compound & symmetry & system & method & remark & result \\
\hline
Al2AgO3Br & Cm & - & SevenNet-0 (machine-learned potential) & without LO-TO splitting & highest Γ-point phonon frequency 854 cm-1 \\
WY6O12 & R-3 & -1.2% uniaxial strain along [0001] & DFT-r2SCAN & - & E_strain 1.395 meV per atom; uniaxial stress (+ tensile, − compressive) -2.787 GPa \\
ZrSSe & P2_1/m & +0.75% biaxial strain in the (100) plane & r2SCAN+D3(BJ) & without LO-TO splitting & highest Γ-point phonon frequency 313 cm-1 \\
Ag2SrSe2 & P-3m1 & - & DFT (LDA) & - & electron band mass 0.07 mₑ \\
InMnAgS3 & P1 & -1% biaxial strain in the (001) plane & SevenNet-l3i5 (machine-learned potential) & - & volume per atom 24 Å³ per atom \\
Nb2O2IBr3 & P1 & +2% uniaxial strain along [010] & HSE06+D3(BJ) & - & volume per atom 23 Å³ per atom \\
ZnCdMg4O6 & P-3m1 & -0.8% uniaxial strain along [0001] & PET-OMat-S (machine-learned potential) & - & directionally averaged lattice thermal conductivity κL at room temperature 7.254 W m⁻¹ K⁻¹; κL perpendicular to c at room temperature 7.927 W m⁻¹ K⁻¹; κph ∥ c at room temperature 5.909 W m⁻¹ K⁻¹; average lattice thermal conductivity of the isotopically pure crystal at room temperature 7.424 W m⁻¹ K⁻¹ \\
ordered Cd0.4Hg0.6S & R3m & - & SG4 & - & volume per atom 25 Å³ per atom \\